| Crystal | Case | Theory | Remark | Result |
|---|---|---|---|---|
| Ga interstitial in a-W36Si14N50 | initially placed in the largest voids and relaxed, averaged over sites | RPBE on r²SCAN geometries | the same calculation in r2SCAN missed its lab check; a learned potential made the glass; the glass settled further at some sites; single hops understate the barrier to diffusion | minimum migration energy for one hop 0.90 eV; E_sol at the saddle point of the easiest hop, referenced to bulk Ga 1.78 eV |
| Hf interstitial in a-W64B20N16 | initially placed in the largest voids and relaxed, averaged over sites | DFT-r2SCAN | this method missed its lab check; a learned potential made the glass; some hops don't start from their lowest state; single hops understate the barrier to diffusion | minimum migration energy for one hop 2.94 eV; E_sol at the saddle point of the easiest hop, referenced to bulk Hf 2.15 eV |
| Zr interstitial in a-W50Si20N30 | initially placed in the largest voids and relaxed, averaged over sites | RPBE on r²SCAN geometries | the same calculation in r2SCAN missed its lab check; a learned potential made the glass; single hops understate the barrier to diffusion | minimum migration energy for one hop 2.08 eV; E_sol at the saddle point of the easiest hop, referenced to bulk Zr 1.09 eV |
| K interstitial in a-Ta50Si20N30 | initially placed in the largest voids and relaxed, averaged over sites | PBEsol on r²SCAN geometries | the same calculation in r2SCAN missed its lab check; a learned potential made the glass; other atoms move most in some hops; single hops understate the barrier to diffusion | minimum migration energy for one hop 1.94 eV; E_sol at the saddle point of the easiest hop, referenced to bulk K 5.12 eV |
| an extra Nb atom in amorphous W4N | relaxed from the largest voids, mean over sites | RPBE on r²SCAN geometries | the same calculation in r2SCAN missed its lab check; a learned potential made the glass; some hops end in hardly any well; other atoms move most in some hops; single hops understate the barrier to diffusion | minimum migration energy for one hop 2.49 eV; E_sol at the saddle point of the easiest hop, referenced to bulk Nb 2.88 eV |
| Zn interstitial in a-Ti47N33O20 | initially placed in the largest voids and relaxed, averaged over sites | DFT-r2SCAN | this method missed its lab check; a learned potential made the glass; the glass settled further at some sites; single hops understate the barrier to diffusion | minimum migration energy for one hop 1.15 eV; E_sol at the saddle point of the easiest hop, referenced to bulk Zn 2.51 eV |
| an extra K atom in amorphous Ta39Al14N47 | relaxed from the largest voids, mean over sites | RPBE on r²SCAN geometries | the same calculation in r2SCAN missed its lab check; a learned potential made the glass; single hops understate the barrier to diffusion | minimum migration energy for one hop 2.59 eV; E_sol at the saddle point of the easiest hop, referenced to bulk K 4.96 eV |
| Re interstitial in a-NbN | initially placed in the largest voids and relaxed, averaged over sites | PBEsol on r²SCAN geometries | the same calculation in r2SCAN missed its lab check; a learned potential made the glass; other atoms move most in some hops; the glass settled further at some sites; some hops end in hardly any well; single hops understate the barrier to diffusion | minimum migration energy for one hop 1.89 eV; E_sol at the saddle point of the easiest hop, referenced to bulk Re 3.17 eV |
| an extra V atom in amorphous Zr41Si11N48 | relaxed from the largest voids, mean over sites | PBEsol on r²SCAN geometries | the same calculation in r2SCAN missed its lab check; a learned potential made the glass; single hops understate the barrier to diffusion | minimum migration energy for one hop 1.33 eV; E_sol at the saddle point of the easiest hop, referenced to bulk V 1.26 eV |
| P interstitial in a-Ta40W35Si25 | initially placed in the largest voids and relaxed, averaged over sites | RPBE on r²SCAN geometries | the same calculation in r2SCAN missed its lab check; a learned potential made the glass; the glass settled further at some sites; single hops understate the barrier to diffusion | minimum migration energy for one hop 1.10 eV; E_sol at the saddle point of the easiest hop, referenced to bulk P 0.60 eV |
| Pt interstitial in a-W64B20N16 | initially placed in the largest voids and relaxed, averaged over sites | DFT-r2SCAN | this method missed its lab check; a learned potential made the glass; other atoms move most in some hops; some hops end in hardly any well; single hops understate the barrier to diffusion | minimum migration energy for one hop 2.17 eV; E_sol at the saddle point of the easiest hop, referenced to bulk Pt 2.45 eV |
| La interstitial in a-Ni60Nb40 | initially placed in the largest voids and relaxed, averaged over sites | RPBE on r²SCAN geometries | the same calculation in r2SCAN missed its lab check; a learned potential made the glass; other atoms move most in some hops; single hops understate the barrier to diffusion | minimum migration energy for one hop 1.64 eV |
| Ta interstitial in a-Mo2C | initially placed in the largest voids and relaxed, averaged over sites | RPBE on r²SCAN geometries | the same calculation in r2SCAN missed its lab check; a learned potential made the glass; other atoms move most in some hops; some hops don't start from their lowest state; single hops understate the barrier to diffusion | minimum migration energy for one hop 2.10 eV; E_sol at the saddle point of the easiest hop, referenced to bulk Ta 2.93 eV |
| Sb interstitial in a-Ti37Al27C36 | initially placed in the largest voids and relaxed, averaged over sites | RPBE on r²SCAN geometries | the same calculation in r2SCAN missed its lab check; a learned potential made the glass; other atoms move most in some hops; single hops understate the barrier to diffusion | minimum migration energy for one hop 1.66 eV |
| Ga interstitial in a-Mo2C | initially placed in the largest voids and relaxed, averaged over sites | DFT-r2SCAN | this method missed its lab check; a learned potential made the glass; single hops understate the barrier to diffusion | minimum migration energy for one hop 1.45 eV; E_sol at the saddle point of the easiest hop, referenced to bulk Ga 2.67 eV |
| Li interstitial in a-W50Si20N30 | initially placed in the largest voids and relaxed, averaged over sites | DFT-r2SCAN | this method missed its lab check; a learned potential made the glass; single hops understate the barrier to diffusion | minimum migration energy for one hop 1.65 eV; E_sol at the saddle point of the easiest hop, referenced to bulk Li 1.08 eV |